Calculated properties

According to r2SCANh, Ga2GeS (I-42d) has a volume of 21.9 Å³ per atom.